First-principles data

monoclinic HfO$_2$, tungsten dopant on a hafnium site adjacent to a silicon dopant on a hafnium site, charge -2, spin 1, about C1 symmetry, nucleus: O with 3 Hf at 2.04 to 2.15 Å, 2.76 Å from the atom with the most spin by HSE06 hybrid DFT (remark: may be spin-contaminated) -> ¹⁷O A-tensor eigenvalue of smallest magnitude -16.1 MHz, ¹⁷O HFC principal value A$_{ii}$ (second largest in magnitude) -17.0 MHz, principal component of A(¹⁷O) with the largest absolute value -24.1 MHz, core-polarization contribution to the ¹⁷O isotropic hyperfine coupling constant 1.56 MHz
HfZrO4 [Pc], Sc on Hf's site next to a vacancy of O, polar orthorhombic phase, Hf and Zr in alternate (001) planes, charge 0, spin 1/2, on the O site with 2 Hf and 1 Zr at a mean 2.11 Å, about C1 symmetry, nucleus: O with 2 Hf at 2.09 to 2.34 Å and 2 Zr at 2.18 to 2.22 Å, 2.22 Å from the atom with the most spin by HSE06 hybrid DFT -> ¹⁷O A-tensor eigenvalue of smallest magnitude -8.01 MHz, ¹⁷O HFC principal value A$_{ii}$ (second largest in magnitude) -8.14 MHz, principal component of A(¹⁷O) with the largest absolute value -20.0 MHz, core-polarization contribution to the ¹⁷O isotropic hyperfine coupling constant 2.49 MHz
sapphire (Al$_2$O$_3$), hafnium dopant on an aluminum site adjacent to a hafnium dopant on an aluminum site, charge 0, spin 1, about Ci symmetry, nucleus: O with 2 Al at 1.77 to 1.86 Å and 2 Hf at 2.07 to 2.11 Å, 2.07 Å from the atom with the most spin, mean of 2 alike by HSE06 hybrid DFT (remark: the ground state is unsure) -> ¹⁷O A-tensor eigenvalue of smallest magnitude -0.84 MHz, ¹⁷O HFC principal value A$_{ii}$ (second largest in magnitude) 1.12 MHz, principal component of A(¹⁷O) with the largest absolute value 6.84 MHz, core-polarization contribution to the ¹⁷O isotropic hyperfine coupling constant 1.49 MHz
monoclinic ZrO2 [P21/c], C on O's site next to Ga on Zr's site, charge +2, spin 1/2, on the O site with 3 Zr at a mean 2.09 Å, about C1 symmetry, nucleus: O with 1 C at 1.34 Å and 2 Zr at 2.18 to 2.22 Å, 1.34 Å from the atom with the most spin by HSE06 hybrid DFT -> ¹⁷O A-tensor eigenvalue of smallest magnitude 6.41 MHz, ¹⁷O HFC principal value A$_{ii}$ (second largest in magnitude) 7.97 MHz, principal component of A(¹⁷O) with the largest absolute value -35.4 MHz, core-polarization contribution to the ¹⁷O isotropic hyperfine coupling constant 10.1 MHz
hafnon (HfO$_4$Si), lanthanum dopant on a hafnium site, charge 0, spin 1/2, about C1 symmetry, nucleus: O with 1 Si at 1.66 Å and 2 Hf at 2.18 to 2.29 Å, 2.25 Å from the atom with the most spin by HSE06 hybrid DFT (remark: the defect's images may have set the spin's place) -> ¹⁷O A-tensor eigenvalue of smallest magnitude 1.56 MHz, ¹⁷O HFC principal value A$_{ii}$ (second largest in magnitude) 2.94 MHz, principal component of A(¹⁷O) with the largest absolute value -165 MHz, core-polarization contribution to the ¹⁷O isotropic hyperfine coupling constant 47.1 MHz
MgO [Fm-3m], Al on Mg's site next to Sc on Mg's site, charge +1, spin 1/2, about C2v symmetry, nucleus: O with 1 Al at 1.93 Å, 4 Mg at 2.05 to 2.35 Å and 1 Sc at 2.20 Å, 2.2 Å from the atom with the most spin, mean of 2 alike by HSE06 hybrid DFT -> ¹⁷O A-tensor eigenvalue of smallest magnitude -9.23 MHz, ¹⁷O HFC principal value A$_{ii}$ (second largest in magnitude) -9.25 MHz, principal component of A(¹⁷O) with the largest absolute value -18.5 MHz, core-polarization contribution to the ¹⁷O isotropic hyperfine coupling constant 1.02 MHz
α-quartz O$_2$Si [P3$_2$21, #154], zirconium dopant on a silicon site adjacent to a tin dopant on a silicon site, charge +1, spin 1/2, about C1 symmetry, nucleus: O with 1 Si at 1.62 Å and 1 Zr at 1.93 Å, 2.57 Å from the atom with the most spin by HSE06 hybrid DFT -> ¹⁷O A-tensor eigenvalue of smallest magnitude -6.07 MHz, ¹⁷O HFC principal value A$_{ii}$ (second largest in magnitude) -6.40 MHz, principal component of A(¹⁷O) with the largest absolute value -26.9 MHz, core-polarization contribution to the ¹⁷O isotropic hyperfine coupling constant 5.45 MHz